DD-PBE0 on HSE06 geometries predicts that Ru_Sn in rutile stannic oxide (space group P42/mnm) (charge 0, spin 1, about D2h symmetry, nucleus: Sn with 6 O at 2.06 to 2.07 Å, 3.7 Å from the atom with the most spin, mean of 4 alike) (remark: the isotropic part lacks core polarization) has an isotropic ¹¹⁹Sn hyperfine coupling a of 14.2 MHz and an axial ¹¹⁹Sn hyperfine coupling b (A∥ = a + 2b) of 0.45 MHz.